With r²SCAN+D3(BJ)-ATM, we obtain for a (10-10) slab of YZn2Ga (space group P6_3/mmc) (11.1 Å thick) an average DOS within approximately ±0.2 eV of the Fermi level of 0.319 states/eV per atom. Calculations on a (10-10) slab of Ag3Te (space group P6_3/mmc) (10.7 Å thick) with optB86b-vdW yield an average DOS within approximately ±0.2 eV of the Fermi level of 0.110 states/eV per atom. Calculations on a (1 1 0) slab of Hf2ZnIn (space group P4/mmm) (10.7 Å thick) with hybrid DFT (HSE06) yield an average DOS within approximately ±0.2 eV of the Fermi level of 0.790 states/eV per atom. Calculations on Pt3CuAl6 (space group P3m1) with HSE03 yield an average DOS within approximately ±0.2 eV of the Fermi level of 0.169 states/eV per atom. Calculations on the (11-20) surface of Co2AgCu (space group R3m) (5.2 Å film) with r²SCAN+rVV10 yield an average DOS within approximately ±0.2 eV of the Fermi level of 0.602 states/eV per atom, a spin polarization around the Fermi energy of -44.34 % and a maximum spin magnetic moment on a single atom of 2.120 μB. Calculations on a (11-20) slab of Co6PdNi (space group P3m1) (6.3 Å thick) with HSEsol (remark: doubtful: the cells may be in different spin or electronic states, so their differences needn't come from the stated change) yield an average DOS within approximately ±0.2 eV of the Fermi level of 0.178 states/eV per atom, a spin polarization around the Fermi energy of 12.75 % and a maximum spin magnetic moment on a single atom of 2.218 μB. Calculations on Ru3PtAl4 (space group R-3m) with DFT (PBEsol) yield an average DOS within approximately ±0.2 eV of the Fermi level of 0.396 states/eV per atom, a Voigt–Reuss–Hill shear modulus of 126.8 GPa, a Young's modulus (Voigt–Reuss–Hill average) of 319.1 GPa, a stiffness matrix element C11 of 390.2 GPa, a stiffness matrix element C12 of 137.8 GPa and a stiffness matrix element C13 of 133.5 GPa. Calculations on a thin film exposing the (101) face of TaAl6 (roughly 8 Å in thickness, a {771} face of the cubic parent, outermost aluminum substituted with gallium) with hybrid DFT (HSE06) yield an average DOS within approximately ±0.2 eV of the Fermi level of 0.414 states/eV per atom. With OFR2, we obtain for a (0 1 0) slab of LaFe2C2 (space group Fddd) (8.5 Å thick) an average DOS within approximately ±0.2 eV of the Fermi level of 0.515 states/eV per atom. With DFT (PBEsol), we obtain for a (1 0 0) slab of Mn2ZrGe2 (space group I4/mmm) (3.8 Å thick) (remark: doubtful: this method may have relaxed the cell to another structure than the given one) an average DOS within approximately ±0.2 eV of the Fermi level of 0.961 states/eV per atom, a spin polarization around the Fermi energy of -32.45 % and a maximum spin magnetic moment on a single atom of 2.612 μB. Calculations on the (10-10) surface of SrRh2Zn (space group R-3m) (7.6 Å film) with DFT (r2SCAN) yield an average DOS within approximately ±0.2 eV of the Fermi level of 0.972 states/eV per atom. With hybrid DFT (HSE06), we obtain for a (1 1 0) slab of Co3Pt4Cu (space group P4/mmm) (3.8 Å thick) (remark: doubtful: the cells may be in different spin or electronic states, so their differences needn't come from the stated change) an average DOS within approximately ±0.2 eV of the Fermi level of 0.327 states/eV per atom, a spin polarization around the Fermi energy of -41.49 % and a maximum spin magnetic moment on a single atom of 2.619 μB. Calculations on a freestanding sheet of Sn2Se3 (space group P-3m1) (layer count 1) with rev-vdW-DF2 yield an average DOS within approximately ±0.2 eV of the Fermi level of 0.388 states/eV per atom. With DFT (PBEsol), we obtain for CoCu2 (space group Fm-3m) an average DOS within approximately ±0.2 eV of the Fermi level of 1.796 states/eV per atom, a ⟨v_F⟩ of 1.541 10⁵ m/s, a spin polarization around the Fermi energy of -79.16 % and a maximum spin magnetic moment on a single atom of 1.467 μB. Calculations on a (11-20) slab of Hf4AuGaN2 (space group P-6m2) (4.8 Å thick) with DFT (PBEsol) (remark: doubtful: the k-mesh, or the interpolation on it, may be too coarse) yield an average DOS within approximately ±0.2 eV of the Fermi level of 0.592 states/eV per atom. Calculations on the (010) surface of Sc3Zn4Al2 (space group C2/m) (6.5 Å film) with hybrid DFT (HSE06) yield an average DOS within approximately ±0.2 eV of the Fermi level of 0.434 states/eV per atom.